Task: estimate the r2SCAN result for a-SiO₂/(Zr,Ba)O_x/a-HfO₂ (Zr:Ba = 75:25 in the interlayer) (remark: a learned potential made the glass).
Answer: shift in threshold voltage -0.476 V, change in thickness on adding the layer 2.76 Å and energy per cation relative to the crystalline oxide -0.179 eV

Task: estimate the r2SCAN result for amorphous SiO2/HfO2 with an oxide layer of 75% Sm and 25% Bi (remark: a learned potential made the glass).
Answer: shift in threshold voltage -0.619 V, change in thickness on adding the layer 2.89 Å and energy per cation relative to the crystalline oxide -0.299 eV

Task: estimate the r2SCAN result for a-SiO₂/(Li,Pr)O_x/a-HfO₂ (Li:Pr = 50:50 in the interlayer) (remark: a learned potential made the glass).
Answer: shift in threshold voltage -0.814 V, change in thickness on adding the layer 1.81 Å and energy per cation relative to the crystalline oxide -0.634 eV

Q: What does r2SCAN give for amorphous SiO2/HfO2 with an oxide layer of Ce (remark: a learned potential made the glass)?
A: The shift in threshold voltage is -0.481 V and the change in thickness on adding the layer is 2.98 Å.

Q: What does r2SCAN give for a-SiO₂/(Pr,V)O_x/a-HfO₂ (Pr:V = 50:50 in the interlayer) (remark: a learned potential made the glass)?
A: The shift in threshold voltage is -0.285 V, the change in thickness on adding the layer is 3.18 Å and the energy per cation relative to the crystalline oxide is -0.464 eV.

Task: estimate the r2SCAN result for a-SiO₂/(Ta,Te)O_x/a-HfO₂ (Ta:Te = 75:25 in the interlayer) (remark: a learned potential made the glass).
Answer: shift in threshold voltage -0.516 V, change in thickness on adding the layer 3.37 Å and energy per cation relative to the crystalline oxide 0.033 eV

Q: What does r2SCAN give for a-SiO₂/(Te,Dy)O_x/a-HfO₂ (Te:Dy = 75:25 in the interlayer) (remark: a learned potential made the glass)?
A: The shift in threshold voltage is -0.775 V, the change in thickness on adding the layer is 3.40 Å and the energy per cation relative to the crystalline oxide is -0.252 eV.

Task: estimate the r2SCAN result for a-SiO₂/a-HfO₂ (La oxide layer) (remark: a learned potential made the glass).
Answer: shift in threshold voltage -0.573 V and change in thickness on adding the layer 2.96 Å